* aqueous reaction MoO2(OH)-NHMoO2OH + F⁻ (Mo–N cleavage, cluster model of an oxidized Mo nitride surface), 3 additional explicit H₂O, etchant at 1 mol L⁻¹, path starting with binding of the new group at the metal center: ωB97M-V/SMD//B3LYP-D4 (remark: this method missed its lab check; the metal has fewer neighbors than in many solids, so may react far more easily than its film; the metal may hold too few waters; ωB97M-V's barriers on metals are below measured ones; forms with a further bridge, which can be much lower, were left out) Gibbs energy barrier at 25 °C (largest rise from the reactants or any minimum reached first) 27.0 kJ/mol, log10 of the Eyring rate per bond in s⁻¹ (25 °C, 1 mol/L of etchant) 8.1
* the gas-phase ligand exchange WO2Cl2 + SiF4 → WO2ClF + SiClF3: transition-state theory with Eckart tunneling on PW6B95-D3(BJ)//ωB97X-D3(BJ) (remark: not checked against measurements) log10 of the rate constant in cm³ molecule⁻¹ s⁻¹ (100 °C, high-pressure limit) -28.9, log10 of the rate constant in cm³ molecule⁻¹ s⁻¹ (200 °C, high-pressure limit) -25.9, log10 of the rate constant in cm³ molecule⁻¹ s⁻¹ (300 °C, high-pressure limit) -23.9, log10 of the rate constant in cm³ molecule⁻¹ s⁻¹ (400 °C, high-pressure limit) -22.5
* 4H-SiC (space group P63mc, No. 186), Ti_Si–H_i complex, 4H polytype, charge 0, spin 1/2, on the quasi-cubic site of Si, about Cs symmetry, nucleus: C with 4 Si at 1.89 to 1.91 Å, 5.15 Å from the atom with the most spin: HSE06 (remark: this charge is never the stable one) principal ¹³C hyperfine value (smallest in size) 7.33 MHz, principal ¹³C hyperfine value (middle in size) 7.40 MHz, principal ¹³C hyperfine value (largest in size) 10.5 MHz, core-polarization part of the isotropic ¹³C hyperfine coupling -0.88 MHz
* interstitial F in amorphous In-Ga oxide (In:Ga = 1:1), Fermi level at the conduction band minimum, against ½F2: HISS (remark: a learned potential made the glass; not checked against measurements) standard deviation over sites of the formation energy (charge -1) 0.24 eV
* bilayer of ZrSSe (S-Zr-Se from the bottom) on ZrSe2 in AbC CaB stacking, stacking listed bottom to top, anions in uppercase, layers strained to a common in-plane lattice constant: HSE06-D3(BJ) on r²SCAN+rVV10 geometries (remark: not checked against measurements; sensitive to the layer spacing, which this method didn't relax) energy relative to AbC AbC stacking 128.78 meV per unit cell
* wurtzite GaN (space group P63mc), Sc on Ga's site next to interstitial F, charge 0, spin 1/2, about Cs symmetry, nucleus: F with 1 Sc at 1.94 Å and 1 N at 2.17 Å, part of the defect, 2.17 Å from the atom with the most spin: r²SCAN on HSE06 geometries (remark: this charge is never the stable one) net spin on the atom (in its Voronoi cell) 0.078 electrons
* HfO2 (space group Pca21, No. 29), polar orthorhombic, axes b < c < a, shear on the (001) plane along [010], other stress components relaxed: r2SCAN shear modulus (at small strain) 100 GPa
* the aqueous cleavage of the B-N bond of B(NH2)(OH)-NHB(NH2)2 (a cluster model of boron nitride) by water (helped by H3PO4), 3 further explicit waters, etchant at 1 mol/L, associative path: ωB97M-V/SMD//B3LYP-D4 (remark: this method missed its lab check) Gibbs energy of the product complex relative to the separated reactants (25 °C) -56.6 kJ/mol